DFT results

4H-silicon carbide, nearest-neighbor As<sub>Si</sub>–V<sub>Si</sub> pair, h and k Si sites, moment 3 μB for q = 0 and 2 μB for q = -1, metastable structure for q = -1
functional: HISS
remark: the same atoms are lower as another defect; the spin is unsure; such values missed their lab check
vertical emission energy for radiative capture of an electron by the defect in charge state 0: 1.04 eV
Franck-Condon photoionization energy for electron release from charge -1: 1.82 eV
vertical emission energy for radiative hole capture at charge state -1: 1.86 eV
Franck-Condon photoionization energy for hole release from charge 0: 2.64 eV

HfO<sub>2</sub> (hafnium oxide) (space group Pca2<sub>1</sub>), Mg<sub>Hf</sub>, spin-polarized, total moment 1 μB at charge state +1 and 0 μB at charge state 0, not the lowest-energy structure but a metastable one at charge state 0
functional: hybrid DFT (HSE06)
remark: the same atoms are lower as another defect; such energies were too low in their lab check
vertical emission energy for radiative capture of an electron by the defect in charge state +1: 3.76 eV
Franck-Condon photoionization energy for hole release from charge +1: 2.33 eV

cubic Y2O3 (space group Ia-3), Zn on Y's site, on the Y site with 6 O neighbours at a mean 2.28 Å, net spin 0 μB at charge -1 and 1 μB at charge -2
functional: hybrid DFT (HSE06)
remark: it has rearranged away from the named sites; one charge is never the lowest (negative U); the host also self-traps holes; such energies were too low in their lab check
vertical emission energy for radiative hole capture at charge state -2: 3.81 eV

β-gallium oxide, nearest-neighbor Sn<sub>Ga</sub>–V<sub>O</sub> pair, Ga site of CN 6 (mean Ga–O 2.00 Å) plus O site of CN 4 (mean O–Ga 2.01 Å), net spin 1 μB at charge +2, 0 μB at charge +1, metastable at charges +2 and +1
functional: HISS
remark: one charge is never the lowest (negative U); the pair isn't bound at some charges; such values missed their lab check
vertical emission energy for radiative capture of an electron by the defect in charge state +2: 0.85 eV
Franck-Condon photoionization energy for electron release from charge +1: 3.65 eV

quartz (silica) (space group P3<sub>2</sub>21), nearest-neighbor Mg<sub>Si</sub>–P<sub>Si</sub> pair, M<sub>tot</sub> = 1 μ_B at q = 0, M<sub>tot</sub> = 0 μ_B at q = -1
functional: hybrid DFT (HSE06)
remark: such energies were too low in their lab check
vertical emission energy for radiative capture of an electron by the defect in charge state 0: 4.24 eV
Franck-Condon photoionization energy for electron release from charge -1: 6.50 eV
vertical emission energy for radiative hole capture at charge state -1: 1.32 eV
Franck-Condon photoionization energy for hole release from charge 0: 3.59 eV

sapphire (alumina), C<sub>Al</sub>, M<sub>tot</sub> = 2 μ_B at q = +3, M<sub>tot</sub> = 1 μ_B at q = +2
functional: DFT (r2SCAN)
remark: one charge would lose its carrier to a band; such energies were too low in their lab check
vertical emission energy for radiative capture of an electron by the defect in charge state +3: 6.71 eV
Franck-Condon photoionization energy for hole release from charge +3: 0.44 eV

hexagonal lanthanum oxide, Fe<sub>La</sub>, M<sub>tot</sub> = 5 μ_B at q = 0, M<sub>tot</sub> = 4 μ_B at q = -1
functional: DFT (r2SCAN)
remark: the host also self-traps holes; such energies were too low in their lab check
vertical emission energy for radiative hole capture at charge state -1: 1.07 eV
Franck-Condon photoionization energy for hole release from charge 0: 3.83 eV

diamond (carbon), N<sub>C</sub>, M<sub>tot</sub> = 0 μ_B at q = +1, M<sub>tot</sub> = 1 μ_B at q = 0
functional: hybrid DFT (HSE06)
remark: such energies were too low in their lab check
vertical emission energy for radiative capture of an electron by the defect in charge state +1: 0.55 eV
Franck-Condon photoionization energy for electron release from charge 0: 3.22 eV
vertical emission energy for radiative hole capture at charge state 0: 2.08 eV
Franck-Condon photoionization energy for hole release from charge +1: 4.75 eV

α-quartz GeO2 (space group P3121), Mg on Ge's site, net spin 1 μB at charge +1 and 0 μB at charge 0
functional: HISS
remark: it has rearranged away from the named sites; the same atoms are lower as another defect; such values missed their lab check
vertical emission energy for radiative capture of an electron by the defect in charge state +1: 3.04 eV
Franck-Condon photoionization energy for electron release from charge 0: 6.06 eV
vertical emission energy for radiative hole capture at charge state 0: 0.86 eV
Franck-Condon photoionization energy for hole release from charge +1: 3.87 eV

InGaZnO4 (space group P2/m), Hf on In's site next to interstitial O, with its cations ordered, on the In site with 6 O neighbours at a mean 2.19 Å, net spin 1 μB at charge +2 and 0 μB at charge +1
functional: DFT (r2SCAN)
remark: one charge would lose its carrier to a band; such energies were too low in their lab check
vertical emission energy for radiative capture of an electron by the defect in charge state +2: 0.97 eV
Franck-Condon photoionization energy for hole release from charge +2: 0.82 eV

rutile tin dioxide (space group P4<sub>2</sub>/mnm), Mg<sub>Sn</sub>, M<sub>tot</sub> = 1 μ_B at q = -1, M<sub>tot</sub> = 0 μ_B at q = -2
functional: hybrid DFT (HSE06)
remark: such energies were too low in their lab check
vertical emission energy for radiative capture of an electron by the defect in charge state -1: 0.37 eV
Franck-Condon photoionization energy for electron release from charge -2: 2.44 eV
vertical emission energy for radiative hole capture at charge state -2: 0.42 eV
Franck-Condon photoionization energy for hole release from charge -1: 2.49 eV

wurtzite GaN (space group P63mc), Mn on Ga's site next to a vacancy of N, net spin 4 μB at charge +3 and 3 μB at charge +2
functional: HISS
remark: a lower electronic state was found; such values missed their lab check
vertical emission energy for radiative capture of an electron by the defect in charge state +3: 2.36 eV
Franck-Condon photoionization energy for hole release from charge +3: 1.70 eV

ordered Hf<sub>0.5</sub>Zr<sub>0.5</sub>O<sub>2</sub> (space group Pc), nearest-neighbor Al<sub>Zr</sub>–H<sub>i</sub> pair, M<sub>tot</sub> = 0 μ_B at q = 0, M<sub>tot</sub> = 1 μ_B at q = -1
functional: DD-r2SCAN
remark: one charge is never the lowest (negative U); the host also self-traps holes; such values missed their lab check
vertical emission energy for radiative hole capture at charge state -1: 4.64 eV

diamond cubic Si (space group Fd-3m), As on Si's site next to interstitial Cl, net spin 1 μB at charge +1 and 0 μB at charge 0, in a metastable form at charge +1
functional: DD-r2SCAN
remark: it has rearranged away from the named sites; one charge is never the lowest (negative U); such values missed their lab check
vertical emission energy for radiative capture of an electron by the defect in charge state +1: 0.66 eV
Franck-Condon photoionization energy for hole release from charge +1: 0.49 eV

ZnO (zinc oxide), nearest-neighbor Ag<sub>Zn</sub>–V<sub>O</sub> pair, M<sub>tot</sub> = 1 μ_B at q = +2, M<sub>tot</sub> = 0 μ_B at q = +1
functional: HISS
remark: such values missed their lab check
vertical emission energy for radiative capture of an electron by the defect in charge state +2: 1.78 eV
Franck-Condon photoionization energy for hole release from charge +2: 1.68 eV

ZnSe (zinc selenide), Ti<sub>Zn</sub>, M<sub>tot</sub> = 1 μ_B at q = +1, M<sub>tot</sub> = 2 μ_B at q = 0
functional: hybrid DFT (HSE06)
remark: such energies were too low in their lab check
vertical emission energy for radiative capture of an electron by the defect in charge state +1: 0.74 eV
Franck-Condon photoionization energy for electron release from charge 0: 1.36 eV
vertical emission energy for radiative hole capture at charge state 0: 1.06 eV
Franck-Condon photoionization energy for hole release from charge +1: 1.68 eV

CdTe (cadmium telluride), Cr<sub>Cd</sub>, M<sub>tot</sub> = 4 μ_B at q = 0, M<sub>tot</sub> = 5 μ_B at q = -1
functional: HISS
remark: such values missed their lab check
vertical emission energy for radiative capture of an electron by the defect in charge state 0: 0.11 eV
Franck-Condon photoionization energy for electron release from charge -1: 0.46 eV
vertical emission energy for radiative hole capture at charge state -1: 1.39 eV
Franck-Condon photoionization energy for hole release from charge 0: 1.73 eV

bixbyite indium oxide, nearest-neighbor Zn<sub>In</sub>–H<sub>i</sub> pair, 6-coordinate In site, mean In–O bond length 2.19 Å, spin-only moments 1 μB (charge +1) and 0 μB (charge 0), charge +1 in a higher-lying local minimum
functional: HISS
remark: such values missed their lab check
vertical emission energy for radiative capture of an electron by the defect in charge state +1: 1.24 eV

β-silicon nitride, nearest-neighbor P<sub>Si</sub>–V<sub>N</sub> pair, N site, CN = 3 (Si), d<sub>avg</sub> = 1.74 Å, M = 1 μB (q = +1), 0 μB (q = 0)
functional: DD-r2SCAN
remark: one charge is never the lowest (negative U); such values missed their lab check
vertical emission energy for radiative capture of an electron by the defect in charge state +1: 3.75 eV
Franck-Condon photoionization energy for electron release from charge 0: 5.75 eV
vertical emission energy for radiative hole capture at charge state 0: 1.21 eV
Franck-Condon photoionization energy for hole release from charge +1: 3.20 eV

monoclinic zirconia (space group P2<sub>1</sub>/c), C<sub>i</sub>, spin-polarized, total moment 1 μB at charge state -1 and 0 μB at charge state -2, not the lowest-energy structure but a metastable one at charge state -2
functional: DD-r2SCAN
remark: one charge is never the lowest (negative U); the host also self-traps holes; such values missed their lab check
vertical emission energy for radiative hole capture at charge state -2: 2.93 eV
Franck-Condon photoionization energy for hole release from charge -1: 5.36 eV

zinc-blende GaAs (space group F-43m), O on As's site next to a vacancy of Ga, net spin 1 μB at charge -1 and 0 μB at charge -2
functional: DFT (r2SCAN)
remark: such energies were too low in their lab check
vertical emission energy for radiative capture of an electron by the defect in charge state -1: 0.48 eV
Franck-Condon photoionization energy for electron release from charge -2: 0.69 eV
vertical emission energy for radiative hole capture at charge state -2: 0.26 eV
Franck-Condon photoionization energy for hole release from charge -1: 0.48 eV

AlN (aluminum nitride), nearest-neighbor Ti<sub>Al</sub>–H<sub>i</sub> pair, spin-polarized, total moment 1 μB at charge state +1 and 0 μB at charge state 0, not the lowest-energy structure but a metastable one at charge state 0
functional: DD-r2SCAN
remark: one charge is never the lowest (negative U); a lower electronic state was found; such values missed their lab check
vertical emission energy for radiative capture of an electron by the defect in charge state +1: 0.31 eV
Franck-Condon photoionization energy for electron release from charge 0: 2.08 eV
vertical emission energy for radiative hole capture at charge state 0: 4.57 eV
Franck-Condon photoionization energy for hole release from charge +1: 6.34 eV

zinc-blende SiGe (space group F-43m), P on Ge's site next to a vacancy of Ge, an ordered alloy, net spin 0 μB at charge +1 and 1 μB at charge 0, in a metastable form at charge 0
functional: hybrid DFT (HSE06)
remark: the same atoms are lower as another defect; such energies were too low in their lab check
vertical emission energy for radiative capture of an electron by the defect in charge state +1: 0.76 eV
Franck-Condon photoionization energy for electron release from charge 0: 1.08 eV
Franck-Condon photoionization energy for hole release from charge +1: 0.33 eV

BN (space group F-43m), B on N's site, net spin 2 μB at charge 0 and 1 μB at charge -1
functional: DD-r2SCAN
remark: the spin is unsure; such values missed their lab check
vertical emission energy for radiative capture of an electron by the defect in charge state 0: 2.89 eV
Franck-Condon photoionization energy for electron release from charge -1: 4.52 eV
vertical emission energy for radiative hole capture at charge state -1: 2.16 eV
Franck-Condon photoionization energy for hole release from charge 0: 3.79 eV